Calculated properties

The (001) face of tetragonal KLiO (P4/nmm, #129) was studied in DD-RSH-CAM, as a correction to r²SCAN, where its IP (DD-RSH-CAM) equals 2.80 eV and its EA (DD-RSH-CAM) equals -3.64 eV.
Within DD-RSH-CAM, as a correction to r²SCAN, the (11-20) face of hexagonal TlGaO$_{3}$ (P6$_{3}$/mmc, #194) (against: water) is found to have an IP (DD-RSH-CAM) of 7.42 eV and an EA (DD-RSH-CAM) of 4.82 eV.